Calculated properties

Calculations on HfS2 (P-3m1) with V on 11.1% of the Hf sites (1.7×10²¹ cm⁻³) (bulk layered crystal, periodic array of neutral dopants, at the undoped r2SCAN+rVV10 lattice, site symmetry -3m) with r²SCAN+rVV10 (remark: not checked against measurements) yield a mean nearest-neighbor distance of V of 2.440 Å, a displacement of V from the lattice site of 0.00 Å, a magnetic moment per dopant of 1 μB and a mean nearest-neighbor distance of the replaced atom in the undoped host of 2.539 Å.